DFT results

According to r2SCAN+D3(BJ)-ATM, rhombohedral Na₂Li₂CaBi₂ in R3̄m has a V/N of 25.9 Å³/atom.
At the MEAM (force field) level, tetragonal CrCo₃ in I4/mmm shows a V/N of 11.1 Å³/atom.